{"formula": "Q³ α-cristobalite SiO2(101) surface (4.9 SiOH nm⁻²)", "case": "band of the O-H stretch of weakly hydrogen-bonded OH bonded to Si (the 2nd highest in wavenumber of 3 such; one mode per cell) at the reacting site after the step Hf-O-H* + TiCl4 → Hf-O-TiCl3* + HCl (earlier: HfCl4 binds at O-H and loses Cl as HCl, then H2O replaces the grafted group's Cl with OH, releasing HCl (three times)), lateral cell size 1.6 nm²", "xc": "rev-vdW-DF2", "remark": "such values missed their lab check in r2SCAN+rVV10; the product may have lower forms", "harmonic normal-mode frequency [1/cm]": 3577}
{"formula": "otherwise H-covered Si(110)", "case": "band of the symmetric C-H stretch of CH3 bonded to Ga (mixed with the symmetric C-H stretch of CH3 bonded to Si; 2 modes per cell) at the reacting site after the step Ga(CH3)3(g) → Ga(CH3)2* + CH3* (at two bonded surface atoms (bare Si and bare Si)), 1.3 nm² cell", "xc": "GGA-PBEsol", "remark": "the product may have lower forms", "mean harmonic wavenumber weighted by IR intensity [1/cm]": 2947}
{"formula": "bare Ru(0001)", "case": "gain peak (mostly the antisymmetric deformation of CH3 bonded to C; the lower in wavenumber of 2 such) in the infrared difference spectrum (after less before, reacting groups only, field normal to the surface, 20 cm-1 line width) of the step Cu(acac)2 → Cu(acac)* + acac*, 1.0 nm² cell", "xc": "r2SCAN+rVV10", "remark": "such values missed their lab check in r2SCAN+rVV10; the product may have lower forms", "harmonic normal-mode frequency [1/cm]": 1446}